Computed values

compound; space group; system; theory; remark; energy relative to the ferromagnetic start [meV per Cr atom]
LiCr2InF8; I422; spin polarization neglected; PBE0; doubtful: it includes the strain energy of another functional's geometry; 2888
chromium niobate; Cmmm; AFM, alternating (010) planes; DFT-r2SCAN; doubtful: it includes the strain energy of another functional's geometry; -8.52
LiCrSi2O6; C2/c; no spin; r2SCAN+rVV10; -; 2581
ScCrO3; R3c; no spin; DFT-PBE; -; 1224
YCrGe3; P63/mmc; AFM, alternating (0001) planes; optB88-vdW; doubtful: it includes the strain energy of another functional's geometry; 115.4
Cr3Se4; C2/m; no spin; DFT (LDA); doubtful: it includes the strain energy of another functional's geometry; -163.6
NiAs-type CrTe; P63/mmc; no spin; DFT (LDA); doubtful: it includes the strain energy of another functional's geometry; -172.1
Zr4Cr2C3N3; P4mm; AFM, alternating (100) planes; DFT (LDA); doubtful: it includes the strain energy of another functional's geometry; 10.50